{"compound": "a-InGaZnO4 cooled at a rate of 270 × 10¹² K/s", "system": "Zn atom (bonded to 4 O at 1.95 to 2.02 Å), defect-free, melt-quenched sample 3", "method": "r2SCAN", "remark": "such values missed their lab check; a learned potential made the glass", "⁶⁷Zn quadrupolar coupling constant C_Q [MHz]": -21.2, "electric field gradient asymmetry parameter": 0.53}